Simulation summary

Compound  Space group  Theory  MAE/V [MJ/m³]  Magnetic anisotropy ΔE [meV per magnetic atom]
NiPd6Sb  C2/m  r²SCAN+SOC  0.25  0.19
LaMnAlGe<sub>2</sub>  I-4m2  r²SCAN+SOC  -0.088  -0.054
MgCrPd14  P4/mmm  r²SCAN+SOC  0.018  0.027
NbVSn<sub>4</sub>  I4/mcm  r²SCAN+SOC  -0.026  -0.011
Y2CoRhB2N2  P-4m2  r²SCAN+SOC  0.015  0.0087
FeIr<sub>2</sub>  C2/m  r²SCAN+SOC  0.99  0.25
VWCrRh<sub>9</sub>  R3m  r²SCAN+SOC  0.17  0.17
Ba<sub>3</sub>EuBr<sub>4</sub>F<sub>4</sub>  P4mm  r²SCAN+SOC  -0.041  -0.074